Computed values

When a sheet of CdBr2 (R-3m) (3 ML) is calculated with DFT-LDA, the calculated smallest direct gap is 3.055 eV.
We ran r2SCAN meta-GGA on Ti6AlSnC2 (Fm-3m) and found that its bulk modulus is 161 GPa.
When a V_Al× center in NbNi2Al (P6_3/mmc) (32-atom supercell, referenced to the pure elements) is calculated with MACE-MPA-0 (machine-learned potential), the formation energy is 3.02 eV.
We ran DFT-LDA on a sheet of orthorhombic CuGeO3 (Pmma) (2 layers) (remark: not the ground state) and found that its largest spin moment on one atom is 0.000 μB.